DFT results

Task: estimate the DFT (r2SCAN) result for cubic InMn8Ti7 [Pm-3m, No. 221].
Answer: cell volume per atom 15.1 Å3/atom

Q: What does DFT (r2SCAN) give for layered perovskite MoSr2O4?
A: The maximum hopping amplitude t_max of the frontier d bands is 0.439 eV, the spread of the on-site energies of the frontier d orbitals is 0.05 eV, the bandwidth W of the frontier d states is 3.76 eV and the dimension of the network formed by the dominant hoppings tij is 2.